Simulation summary

## thermal ALD of Mo on Mo(110) using Mo(C6H6)2 and N2H4, doses: 10 Pa for 2 s then 100 Pa for 10 s, with 5 s purges
a mean-field microkinetic model on optB88-vdW//rev-vdW-DF2 (worse than guessing on published processes) results
remark: this model missed its lab check; the model has no sink for the precursor's carbon, so any that stays limits growth; saturation is unsure, as dense layers rebuild the surface; no growth of Mo, with solid MoN favoured; that may be false, as this functional puts deposition too far uphill
net Mo GPC at 200 °C: 0.00 atoms/nm²